Calculated properties

Q: What does DFT-LDA give for 3C-SiC (space group F-43m) (remark: doubtful: it includes the strain energy of another functional's geometry)?
A: The energy relative to the P3m1 structure is 0.93 meV/atom.

Q: What does SevenNet-l3i5 (machine-learned potential) give for Zn2SSe (space group P-4m2)?
A: The energy relative to the P3m1 structure is -4.77 meV/atom.

Q: What does PW91 give for 2H-SiGe (remark: doubtful: it includes the strain energy of another functional's geometry)?
A: The energy relative to the P3m1 structure is 13.11 meV/atom.

Q: What does Stillinger-Weber (force field) give for 15R-ZnS (space group R3m)?
A: The energy relative to the P3m1 structure is 0.00 meV/atom.